DFT results

[DD-PBE0] H at an interstitial site in low-density amorphous InGaZnO₄, ρ = 5.53 g cm⁻³ (remark: a learned potential made the glass; not checked against measurements): s.d. across samples of the charge transition level (CTL) for +1/-1 (each charge at its own lowest-energy site, hydride-only data for charge -1) = 0.10 eV
[DD-PBE0] interstitial H in amorphous In-Ga-O with an In/Ga atomic ratio of 2/1 (remark: a learned potential made the glass; not checked against measurements; some of its traps are shallow in r2SCAN, and may ionise in a larger cell): std. dev. over samples of the +1/-1 transition energy level, most stable site for each charge = 0.15 eV